DFT results

Within r2SCAN on r2SCAN+rVV10 geometries, a C atom (in C6H16N, which has no bond to the surface; bonded to 2 H, N and C; one of 3 alike) of reacted NEt3 (turned into C6H16N (with H from the slab, with no bond to the surface)) on non-crystalline SiO2 carrying 4.1 OH per nm² of surface (θ = 0.69 nm⁻²) (remark: one small patch, and a learned potential made the glass; the surface is metastable, as it has a lower form; other products may be lower) is found to have a C Bader charge (ground state) of 0.27 e, a final-state partial charge on C from Bader analysis, including the charge of the core hole of -0.80 e, an adsorbate's uptake of Bader electrons in response to core ionisation (overstates the charge transfer) of 0.07 and a range of initial-state C 1s core-level shifts among like atoms (max − min) of 0.26 eV.
Within r2SCAN on r2SCAN+rVV10 geometries, a C atom (bonded to H and 2 C; one of 3 alike) of intact adsorbed pyridine on amorphous HfO2 with 6.7 OH per nm² (coverage 0.84 per nm²) (remark: one small patch, and a learned potential made the glass) is found to have a C Bader charge (ground state) of -0.10 e, a final-state partial charge on C from Bader analysis, including the charge of the core hole of -1.26 e, an adsorbate's uptake of Bader electrons in response to core ionisation (overstates the charge transfer) of 0.14 and a range of initial-state C 1s core-level shifts among like atoms (max − min) of 0.34 eV.